First-principles data

HSE06 run on NiTi [P21/m], (001) surface, 18.6 Å film finished: calculated band gap = 0.00 eV; vs lab value: bulk NiTi (martensite, P21/m): band gap 0 eV (metallic, no gap)
HSE06 run on As1 F6 K1 [C2/m, #12] finished: calculated band gap = 8.30 eV
HISS run on N2 Ta1 W1 [Cmc2_1, #36], (110) facet, 12.2 Å thin film finished: calculated band gap = 0.00 eV
vdW-DF-C09 run on Ag2 Ta1 [P6/mmm, #191] finished: calculated band gap = 0.00 eV